DFT results

HSE06 gives a V_O + NH complex near the a-Al2O3/a-InGaZnO4 interface (0.4 Å from interface 2 on the amorphous Al2O3 side) (remark: one site in one model; includes a wider rearrangement of the stack; an unsure charge correction; a lower structure may be missing; the passivant doesn't stay bonded at the defect; not checked against measurements) a binding energy (positive if bound) relative to a free NH radical (charge +2 before and after) of 1.56 eV, a binding energy (positive if bound) relative to a free NH radical (Fermi level at the VBM of amorphous InGaZnO4) of 5.59 eV and a binding energy (positive if bound) relative to a free NH radical (Fermi level at mid-gap of amorphous InGaZnO4) of 2.96 eV. r2SCAN gives a regular Si-Si bond with added NH near the interface of Si4O5N2 on Si(001) (d_int = 1.0 Å (in Si, from interface #1)) (remark: one site in one model; a lower structure may be missing; not checked against measurements) a binding energy (positive if bound) relative to a free NH radical (charge 0 before and after) of 5.38 eV, a binding energy (positive if bound) relative to a free NH radical (Fermi level at the VBM of Si) of 5.38 eV, a binding energy (positive if bound) relative to a free NH radical (Fermi level at mid-gap of Si) of 5.38 eV and a binding energy (positive if bound) relative to a free NH radical (Fermi level at the CBM of Si) of 5.38 eV.